Computed values

With r2SCAN meta-GGA, we obtain for ordered Li2Hf0.5Ti0.5O3 [C2/c] a net magnetic moment of 0.00 μB/atom. Calculations on Hf2As [Pnnm] with r2SCAN meta-GGA yield a net magnetic moment of 0.00 μB/atom. With r²SCAN+rVV10, we obtain for CsScTe2 [R-3m] a net magnetic moment of 0.00 μB/atom. With r2SCAN meta-GGA, we obtain for PbBi2S4 [R-3m] a net magnetic moment of 0.00 μB/atom. With r2SCAN meta-GGA, we obtain for wurtzite GaN [P6_3mc] a net magnetic moment of 0.00 μB/atom. With r2SCAN meta-GGA, we obtain for B11Ti6Tl [R-3m] a net magnetic moment of 0.00 μB/atom. With r²SCAN+rVV10, we obtain for Ga2InOs [P4_2nm] a net magnetic moment of 0.00 μB/atom. With r2SCAN meta-GGA, we obtain for BaHLuO2 [P4/mmm] a net magnetic moment of 0.00 μB/atom. Calculations on BeAl2GeN4 [I-4] with r2SCAN meta-GGA yield a net magnetic moment of 0.00 μB/atom. With r2SCAN meta-GGA, we obtain for low-temperature phase BiMn a net magnetic moment of 1.98 μB/atom. As measured, BiMn (P63/mmc) has a saturation moment per atom of 1.98 μB (low-temperature phase). Calculations on As2Pd2Rb [C2/m] with r2SCAN meta-GGA yield a net magnetic moment of 0.00 μB/atom. Calculations on CsGaSi9Te2Ti6 [P-4m2] with r²SCAN+rVV10 yield a net magnetic moment of 0.00 μB/atom. With optB86b-vdW, we obtain for Cl4HIn5O6 [P2_1/m] a net magnetic moment of 0.00 μB/atom. With r2SCAN meta-GGA, we obtain for LaYb3H9 [P3m1] (remark: the magnetic order is undecided) a net magnetic moment of 0.05 μB/atom. Calculations on CuLaSTe [P2_1/c] with r²SCAN+rVV10 yield a net magnetic moment of 0.00 μB/atom. Calculations on Pd2Si2Sr [I4/mmm] with r2SCAN meta-GGA yield a net magnetic moment of 0.00 μB/atom. With r²SCAN+rVV10, we obtain for SbTe3W2 [Pmn2_1] a net magnetic moment of 0.00 μB/atom. With r²SCAN+rVV10, we obtain for AgAsSe [Pnma] a net magnetic moment of 0.00 μB/atom. Calculations on α-MnMoO4 with r²SCAN+U yield a net magnetic moment of 0.00 μB/atom. With r2SCAN meta-GGA, we obtain for La3Co4Si2B2Br [P4/mmm] a net magnetic moment of 0.00 μB/atom. Calculations on As9S8Ta12 [R3m] with r2SCAN meta-GGA yield a net magnetic moment of 0.00 μB/atom. With r2SCAN meta-GGA, we obtain for Hf2O2SeS [P21] a net magnetic moment of 0.00 μB/atom. Calculations on As2B4O9 [P3] with r2SCAN meta-GGA yield a net magnetic moment of 0.00 μB/atom. With HSE06 hybrid DFT, we obtain for Al2S5Sr2 [P4_12_12] a net magnetic moment of 0.00 μB/atom. Calculations on B4PbTa3Ti [Immm] with r2SCAN meta-GGA yield a net magnetic moment of 0.00 μB/atom. With r2SCAN meta-GGA, we obtain for LiNiBi [P-62m] a net magnetic moment of 0.00 μB/atom. With r²SCAN+rVV10, we obtain for InTe [C2/m] a net magnetic moment of 0.00 μB/atom. With r²SCAN+rVV10, we obtain for AgF18Nb3 [R-3] (remark: the magnetic order is undecided) a net magnetic moment of 0.09 μB/atom. Calculations on Pt12Rh21Ta7 [P-6m2] with DFT (PBEsol) yield a net magnetic moment of 0.00 μB/atom. With r2SCAN meta-GGA, we obtain for Na3Er4Pd24AuO32 [Im-3] (remark: 4f moments left out) a net magnetic moment of 0.00 μB/atom. With r2SCAN meta-GGA, we obtain for Ir2BeSi [P21] a net magnetic moment of 0.00 μB/atom. With r²SCAN+rVV10, we obtain for As6In2Sr9Te3 [Aem2] a net magnetic moment of 0.00 μB/atom.